Calculations on vacancy-mediated Sc diffusion in Rh (rhodium) (Fm-3m, No. 225) (on the Rh sublattice, in a pair with one Rh vacancy) with DFT-r2SCAN yield a Bader atomic charge of scandium in the transition-state configuration of 1.59 e, a local magnetic moment on Sc in the transition state of 0 μ_B, a saddle-point relaxation volume of 2.3 Å³ and a shortest Sc–Rh separation in the transition-state geometry of 2.63 Å.